First-principles data

* wurtzite-structure GaN with 8.33% of its cation sites occupied by Lu, (0001) thin film under -2% biaxial strain, one quasirandom Ga44Lu4N48 supercell, monodomain state: PBEsol (remark: not checked against measurements) piezoelectric coefficient e33 0.62 C/m2, piezoelectric coefficient e31 -0.60 C/m2, piezoelectric coefficient e15 -0.40 C/m2, e31,f piezoelectric coefficient of a substrate-clamped film -0.79 C/m2
* polar Pca2₁ phase of ZrO2 with 6.25 cat.% Lu and compensating vacancies on 1.56% of O sites, zero stress, single Zr30Lu2O63 SQS, single domain, axis 1 ∥ long axis, axis 3 ∥ P (fluorite reference): r2SCAN+rVV10 (remark: not checked against measurements) piezoelectric coefficient e33 -1.43 C/m2, piezoelectric coefficient e31 -1.25 C/m2, piezoelectric coefficient e32 -1.72 C/m2, piezoelectric coefficient e15 -0.17 C/m2, piezoelectric coefficient e24 0.71 C/m2
* polar orthorhombic (Pca21) HfO2 with Ca on 3.12% of the cation sites and compensating vacancies on 1.56% of the O sites, (001) film at +1% biaxial strain, one quasi-random Hf31CaO63 cell, single domain, axis 1 the long one and 3 along the polarization as counted from fluorite: r2SCAN+rVV10 (remark: not checked against measurements) piezoelectric coefficient e33 -1.59 C/m2, piezoelectric coefficient e31 -1.90 C/m2, piezoelectric coefficient e32 -1.53 C/m2, piezoelectric coefficient e15 -0.34 C/m2, piezoelectric coefficient e24 0.50 C/m2
* polar orthorhombic ZrO2 (space group Pca2₁), (011) film, equibiaxial strain +2%, single domain, long axis labelled 1, polarization axis labelled 3 with its sense taken from the fluorite parent: r2SCAN (remark: not checked against measurements) piezoelectric coefficient e33 -1.80 C/m2, piezoelectric coefficient e31 -3.40 C/m2, piezoelectric coefficient e32 -2.38 C/m2, piezoelectric coefficient e15 -0.61 C/m2, piezoelectric coefficient e24 0.65 C/m2
* wurtzite AlN with Sc on 8.33% of the cation sites, (0001) film at -3% biaxial strain, one quasi-random Al44Sc4N48 cell, single domain: PBEsol (remark: not checked against measurements) piezoelectric coefficient e33 1.15 C/m2, piezoelectric coefficient e31 -0.79 C/m2, piezoelectric coefficient e15 -0.55 C/m2, e31,f piezoelectric coefficient of a substrate-clamped film -1.16 C/m2
* wurtzite-structure Al0.67Sc0.33N with 16.7% of its cation sites occupied by La, (0001) thin film under +3% biaxial strain, one quasirandom Al24Sc16La8N48 supercell, monodomain state: LDA (remark: not checked against measurements) piezoelectric coefficient e33 3.01 C/m2, piezoelectric coefficient e31 -0.62 C/m2, piezoelectric coefficient e15 -0.31 C/m2, e31,f piezoelectric coefficient of a substrate-clamped film -2.87 C/m2
* polar Pca2₁ phase of Hf0.5Zr0.5O2 with 3.12 cat.% Ca and compensating vacancies on 1.56% of O sites, zero stress, single Zr16Hf15CaO63 SQS, single domain, axis 1 ∥ long axis, axis 3 ∥ P (fluorite reference): PBEsol (remark: not checked against measurements) piezoelectric coefficient e33 -1.28 C/m2, piezoelectric coefficient e31 -1.24 C/m2, piezoelectric coefficient e32 -1.53 C/m2, piezoelectric coefficient e15 -0.19 C/m2, piezoelectric coefficient e24 0.68 C/m2
* wurtzite AlN with Sr on 12.5% of the cation sites and Ge on 12.5% of the cation sites, stress-free, one quasi-random Al36Sr6Ge6N48 cell, single domain: PBEsol (remark: not checked against measurements) piezoelectric coefficient e33 1.23 C/m2, piezoelectric coefficient e31 -0.46 C/m2, piezoelectric coefficient e15 -0.40 C/m2, e31,f piezoelectric coefficient of a substrate-clamped film -0.87 C/m2
* wurtzite GaN with Li on 12.5% of the cation sites and Zr on 25% of the cation sites, stress-free, one quasi-random Ga30Zr12Li6N48 cell, single domain: LDA (remark: not checked against measurements) piezoelectric coefficient e33 2.87 C/m2, piezoelectric coefficient e31 -0.62 C/m2, piezoelectric coefficient e15 -0.25 C/m2, e31,f piezoelectric coefficient of a substrate-clamped film -2.37 C/m2
* polar orthorhombic (Pca21) ZrO2 with Gd on 12.5% of the cation sites and compensating vacancies on 3.12% of the O sites, (111) film at 0% biaxial strain, one quasi-random Zr28Gd4O62 cell, single domain, axis 1 the long one and 3 along the polarization as counted from fluorite: PBEsol (remark: not checked against measurements; a more distorted form of the stress-free polar phase is lower; functionals disagree widely) piezoelectric coefficient e33 -0.91 C/m2
* polar Pca2₁ phase of HfO2 with 3.12 cat.% Be and compensating vacancies on 1.56% of O sites, (001)-oriented film, ε = -2% (biaxial), one Hf31BeO63 special quasirandom structure, monodomain, x1 along the long cell axis, x3 along P referenced to fluorite: r2SCAN (remark: not checked against measurements) piezoelectric coefficient e33 -0.94 C/m2, piezoelectric coefficient e31 -0.99 C/m2, piezoelectric coefficient e32 -1.49 C/m2, piezoelectric coefficient e15 0.01 C/m2, piezoelectric coefficient e24 0.73 C/m2
* polar Pca2₁ phase of HfO2 with 18.8 cat.% Cr and compensating vacancies on 4.69% of O sites, zero stress, single Hf26Cr6O61 SQS, single domain, axis 1 ∥ long axis, axis 3 ∥ P (fluorite reference): r2SCAN+rVV10 (remark: not checked against measurements) piezoelectric coefficient e33 -1.64 C/m2, piezoelectric coefficient e31 -0.90 C/m2, piezoelectric coefficient e32 -1.15 C/m2, piezoelectric coefficient e15 -0.37 C/m2, piezoelectric coefficient e24 0.46 C/m2
* wurtzite GaN with Mg on 8.33% of the cation sites and Zr on 8.33% of the cation sites, (0001) film at +2% biaxial strain, one quasi-random Ga40Mg4Zr4N48 cell, single domain: PBEsol (remark: not checked against measurements) piezoelectric coefficient e33 1.58 C/m2, piezoelectric coefficient e31 -0.31 C/m2, piezoelectric coefficient e15 -0.19 C/m2, e31,f piezoelectric coefficient of a substrate-clamped film -0.86 C/m2
* Mg/Ge co-substituted wurtzite GaN with cation-site fractions of 16.7% Mg and 16.7% Ge, fully relaxed, single Ga32Mg8Ge8N48 SQS, single domain: PBEsol (remark: not checked against measurements) piezoelectric coefficient e33 0.85 C/m2, piezoelectric coefficient e31 -0.44 C/m2, piezoelectric coefficient e15 -0.30 C/m2, e31,f piezoelectric coefficient of a substrate-clamped film -0.67 C/m2
* Sr/Sn co-substituted wurtzite GaN with cation-site fractions of 4.17% Sr and 4.17% Sn, fully relaxed, single Ga44Sr2Sn2N48 SQS, single domain: HSE06 (remark: not checked against measurements) piezoelectric coefficient e33 0.82 C/m2, piezoelectric coefficient e31 -0.41 C/m2, piezoelectric coefficient e15 -0.31 C/m2, e31,f piezoelectric coefficient of a substrate-clamped film -0.64 C/m2
* wurtzite-structure GaN with 8.33% of its cation sites occupied by Yb, fully relaxed, single Ga44Yb4N48 SQS, single domain: r2SCAN+rVV10 (remark: not checked against measurements) piezoelectric coefficient e33 1.08 C/m2, piezoelectric coefficient e31 -0.50 C/m2, piezoelectric coefficient e15 -0.30 C/m2, e31,f piezoelectric coefficient of a substrate-clamped film -0.85 C/m2
* polar Pca2₁ phase of HfO2 with 3.12 cat.% Ca and compensating vacancies on 1.56% of O sites, zero stress, single Hf31CaO63 SQS, single domain, axis 1 ∥ long axis, axis 3 ∥ P (fluorite reference): r2SCAN (remark: not checked against measurements) piezoelectric coefficient e33 -1.17 C/m2, piezoelectric coefficient e31 -1.62 C/m2, piezoelectric coefficient e32 -1.44 C/m2, piezoelectric coefficient e15 -0.26 C/m2, piezoelectric coefficient e24 0.57 C/m2
* polar orthorhombic (Pca21) Hf0.5Zr0.5O2 with Gd on 12.5% of the cation sites, Ge on 6.25% of the cation sites and compensating vacancies on 3.12% of the O sites, stress-free, one quasi-random Hf13Zr13Gd4Ge2O62 cell, single domain, axis 1 the long one and 3 along the polarization as counted from fluorite: PBEsol (remark: not checked against measurements) piezoelectric coefficient e33 -0.60 C/m2, piezoelectric coefficient e31 -0.08 C/m2, piezoelectric coefficient e32 -0.67 C/m2, piezoelectric coefficient e15 0.31 C/m2, piezoelectric coefficient e24 0.95 C/m2
* Pca21-phase HfO2 in which Zr fills adjacent cation planes normal to b in turn, on 75% of the cation sites, at zero stress, Zr24Hf8O64 supercell without domain walls, tensor axes: 1 long axis, 3 along P (P = 0 in fluorite): HSE06 (remark: not checked against measurements) piezoelectric coefficient e33 -1.38 C/m2, piezoelectric coefficient e31 -1.97 C/m2, piezoelectric coefficient e32 -1.69 C/m2, piezoelectric coefficient e15 -0.32 C/m2, piezoelectric coefficient e24 0.61 C/m2
* wurtzite-structure AlN with 16.7% of its cation sites occupied by La, (0001) thin film under -3% biaxial strain, one quasirandom Al40La8N48 supercell, monodomain state: r2SCAN (remark: not checked against measurements) piezoelectric coefficient e33 0.69 C/m2, piezoelectric coefficient e31 -0.74 C/m2, piezoelectric coefficient e15 -0.75 C/m2, e31,f piezoelectric coefficient of a substrate-clamped film -0.96 C/m2
* ZrO2:(Gd,Ta) in the polar Pca2₁ phase, on 3.12% and 3.12% of cation sites respectively, zero stress, single Zr30GdTaO64 SQS, single domain, axis 1 ∥ long axis, axis 3 ∥ P (fluorite reference): r2SCAN+rVV10 (remark: not checked against measurements) piezoelectric coefficient e33 -1.73 C/m2, piezoelectric coefficient e31 -1.81 C/m2, piezoelectric coefficient e32 -1.92 C/m2, piezoelectric coefficient e15 -0.26 C/m2, piezoelectric coefficient e24 0.75 C/m2
* ZrO2:(Mg,W) in the polar Pca2₁ phase, on 3.12% and 3.12% of cation sites respectively, zero stress, single Zr30MgWO64 SQS, single domain, axis 1 ∥ long axis, axis 3 ∥ P (fluorite reference): r2SCAN+rVV10 (remark: not checked against measurements) piezoelectric coefficient e33 -1.77 C/m2, piezoelectric coefficient e31 -2.11 C/m2, piezoelectric coefficient e32 -1.99 C/m2, piezoelectric coefficient e15 -0.32 C/m2, piezoelectric coefficient e24 0.72 C/m2
* ZrO2:(Lu,Nb) in the polar Pca2₁ phase, on 3.12% and 3.12% of cation sites respectively, zero stress, single Zr30LuNbO64 SQS, single domain, axis 1 ∥ long axis, axis 3 ∥ P (fluorite reference): HSE06 (remark: not checked against measurements) piezoelectric coefficient e33 -1.44 C/m2, piezoelectric coefficient e31 -2.23 C/m2, piezoelectric coefficient e32 -1.85 C/m2, piezoelectric coefficient e15 -0.36 C/m2, piezoelectric coefficient e24 0.67 C/m2
* wurtzite Al0.67Sc0.33N with germanium substituted on 18.8% of cation sites and a compensating cation-vacancy concentration of 6.25% of cation sites, fully relaxed, single Al20Sc16Ge9N48 SQS, single domain: PBEsol (remark: not checked against measurements) piezoelectric coefficient e33 2.65 C/m2, piezoelectric coefficient e31 -0.52 C/m2, piezoelectric coefficient e15 -0.23 C/m2, e31,f piezoelectric coefficient of a substrate-clamped film -2.16 C/m2
* wurtzite GaN with Sc on 50% of the cation sites, (0001) film at -3% biaxial strain, one quasi-random Ga24Sc24N48 cell, single domain: PBEsol (remark: not checked against measurements) piezoelectric coefficient e33 1.33 C/m2, piezoelectric coefficient e31 -0.65 C/m2, piezoelectric coefficient e15 -0.37 C/m2, e31,f piezoelectric coefficient of a substrate-clamped film -1.44 C/m2
* wurtzite AlN with Y on 16.7% of the cation sites, (0001) film at -3% biaxial strain, one quasi-random Al40Y8N48 cell, single domain: r2SCAN+rVV10 (remark: not checked against measurements) piezoelectric coefficient e33 1.16 C/m2, piezoelectric coefficient e31 -0.84 C/m2, piezoelectric coefficient e15 -0.67 C/m2, e31,f piezoelectric coefficient of a substrate-clamped film -1.26 C/m2
* wurtzite Al0.75Sc0.25N with zirconium substituted on 6.25% of cation sites and a compensating cation-vacancy concentration of 2.08% of cation sites, (0001) thin film under -1% biaxial strain, one quasirandom Al32Sc12Zr3N48 supercell, monodomain state: r2SCAN+rVV10 (remark: not checked against measurements) piezoelectric coefficient e33 2.51 C/m2, piezoelectric coefficient e31 -0.70 C/m2, piezoelectric coefficient e15 -0.29 C/m2, e31,f piezoelectric coefficient of a substrate-clamped film -2.09 C/m2
* Mg/Si co-substituted wurtzite Al0.75Sc0.25N with cation-site fractions of 2.08% Mg and 2.08% Si, fully relaxed, single Al34Sc12SiMgN48 SQS, single domain: HSE06 (remark: not checked against measurements) piezoelectric coefficient e33 2.19 C/m2, piezoelectric coefficient e31 -0.69 C/m2, piezoelectric coefficient e15 -0.28 C/m2, e31,f piezoelectric coefficient of a substrate-clamped film -1.81 C/m2
* wurtzite GaN with Mg on 25% of the cation sites and Ge on 25% of the cation sites, stress-free, one quasi-random Ga24Mg12Ge12N48 cell, single domain: r2SCAN+rVV10 (remark: not checked against measurements) piezoelectric coefficient e33 0.95 C/m2, piezoelectric coefficient e31 -0.44 C/m2, piezoelectric coefficient e15 -0.30 C/m2, e31,f piezoelectric coefficient of a substrate-clamped film -0.71 C/m2
* Zn/Ti co-substituted wurtzite AlN with cation-site fractions of 16.7% Zn and 16.7% Ti, fully relaxed, single Al32Zn8Ti8N48 SQS, single domain: r2SCAN+rVV10 (remark: not checked against measurements) piezoelectric coefficient e33 1.61 C/m2, piezoelectric coefficient e31 -0.54 C/m2, piezoelectric coefficient e15 -0.24 C/m2, e31,f piezoelectric coefficient of a substrate-clamped film -1.21 C/m2
* ZrO2 (Pca2₁) doped with Ti at 6.25% of the cation sublattice, (001)-oriented film, ε = +2% (biaxial), one Zr30Ti2O64 special quasirandom structure, monodomain, x1 along the long cell axis, x3 along P referenced to fluorite: r2SCAN (remark: not checked against measurements) piezoelectric coefficient e33 -2.24 C/m2, piezoelectric coefficient e31 -3.99 C/m2, piezoelectric coefficient e32 -2.45 C/m2, piezoelectric coefficient e15 -0.77 C/m2, piezoelectric coefficient e24 0.60 C/m2
* wurtzite AlN with Sc on 50% of the cation sites, (0001) film at -1% biaxial strain, one quasi-random Al24Sc24N48 cell, single domain: r2SCAN+rVV10 (remark: not checked against measurements) piezoelectric coefficient e33 3.35 C/m2, piezoelectric coefficient e31 -0.87 C/m2, piezoelectric coefficient e15 -0.18 C/m2, e31,f piezoelectric coefficient of a substrate-clamped film -4.30 C/m2